{"formula": "bare Mo(110) versus amorphous SiO2 with 4.1 OH per nm²", "case": "initial uptake of MoCl5 after the inhibitor hexafluoroacetylacetone (enol) (100 Pa; a full layer wherever it stays), precursor at 10 Pa", "xc": "transition-state theory on r2SCAN+rVV10 (no better than guessing on published processes)", "remark": "this method missed its lab check on sticking probabilities; first steps on ideal surfaces, not a film's selectivity; one patch of a glass that a learned potential made; the slab has a lower form; this approach missed its lab check on selectivity; uptake on Mo(110) is rough; uptake on SiO2 may be too low", "log10 of the uptake rate on Mo(110) over that on SiO2 (250 °C)": -6.1}